Computed values

When the Co2 Ir1 Ti3(10-10) surface in P-3m1 (film thickness 7.3 Å) is calculated with BEEF-vdW, the density of states within about 0.2 eV of the Fermi energy is 0.823 states/eV per atom and the spin polarization P close to the Fermi level is 11.87 %.
We ran PET-OMat-S (machine-learned potential) on Co2 Hf2 Ir1 in P4/mbm and found that its lowest zone-center optical phonon frequency (negative if imaginary) is 57.05 cm^-1.
When the cubic lithium sulphide(110) surface (film thickness 12.0 Å) is calculated with WC, the electron affinity (EA) is 1.88 eV.
We ran DFT-HSE06 on V<sub>S</sub>[0] (site 2 of 2) in Ag1 La5 S8 in I-4 (supercell of 28 atoms) and found that its calculated width of the largest electronic gap close to E<sub>F</sub> is 1.518 eV and its calculated HOMO-LUMO energy gap ΔE<sub>HL</sub> is 1.518 eV.
We ran DFT (LDA) on Ge1 Mg1 O4 Zn1 in Imma (remark: doubtful: it includes the strain energy of another functional's geometry) and found that its E<sub>form</sub> is -2.24 eV/atom.
We ran DFT-PBEsol on C<sub>S</sub> in rock-salt scandium monosulfide (1 of 16 replaced) and found that its density of states within about 0.4 eV of the Fermi energy is 0.506 states/eV per atom.
When a 2D form of Ga1 In1 Se2 in C2/m (1 ML) is calculated with PBEsol+D3 (remark: doubtful), the hole effective mass (harmonic mean over directions) is 3.768 mₑ.
When Cu2 Ga3 Sc3 in Cmcm is calculated with DFT-r2SCAN, the density of states within about 0.4 eV of the Fermi energy is 0.561 states/eV per atom.
When As<sub>Te</sub> in a sheet of Ga2 S2 Te1 (1 of 12 replaced) is calculated with DFT-HSE06 (remark: doubtful), the vacuum work function is 5.31 eV.
When a 2D form of F8 Mg1 O2 V2 is calculated with LDA+U, the electron affinity (EA) is 5.99 eV.
We ran SevenNet-0 (machine-learned potential) on Ge2 Rh1 Y1 Zn1 in I-4m2 and found that its mean atomic volume is 18.2 A^3/atom.
When Mg<sub>Li</sub> in lithium manganese(III) oxide in Fddd (1 of 8 replaced) is calculated with PBEsol+DMFT, the long-time d-shell moment in the paramagnet (maximum over sites) is 4.788 Bohr magnetons and the largest equal-time local magnetic moment of any d shell is 4.808 Bohr magnetons.
When As1 In1 Na1 in P-1 is calculated with DFT-HSE06, the calculated bandgap is 0.67 eV.
When Ga<sub>Zn</sub> in Cd2 Mg3 S6 Zn1 in P3m1 (1 of 4 replaced) is calculated with r2SCAN+D4 (remark: doubtful: the moment doesn't fit the electron count, so bands are partly filled on this k-mesh), the calculated width of the largest electronic gap close to E<sub>F</sub> is 1.516 eV and the calculated HOMO-LUMO energy gap ΔE<sub>HL</sub> is 0.000 eV.
When Br2 Co1 Rh1 Te2 in Pm is calculated with LDA+U, the effective mass of electrons is 0.43 mₑ.
When the Cl6 Ir1 Na1 Rb2(11-20) surface in P-3m1 (film thickness 10.5 Å) is calculated with DFT-PBEsol, the calculated E<sub>g</sub> (direct) is 1.680 eV.